Simulation summary

SG4 run on Ag5Al3 (Cm) finished: N(E) within ~0.4 eV of E_F = 0.243 states/eV per atom
DFT-PBEsol run on BaGa2Ge2 (Cmcm) finished: θ_D from the mean sound velocity = 261.5 K